First-principles data

SevenNet-0+D3(BJ) (machine-learned potential) predicts that Zn₇S₄Se₃ (R3m, rhombohedral) (ordered R3m structure with 29% unlike-atom pairs) has a formation energy from the elements of -0.78 eV per atom. DFT (r2SCAN) gives lead zirconate titanate 50/50 (Imm2, orthorhombic) a formation energy from the elements of -2.66 eV per atom. SevenNet-l3i5 (machine-learned potential) gives Zr₅CuSn₃ (P6₃/mcm, hexagonal) a formation energy from the elements of -0.54 eV per atom. MACE-MPA-0 (machine-learned potential) predicts that Fe₂Ni (I4/mmm, tetragonal) has a formation energy from the elements of 0.00 eV per atom.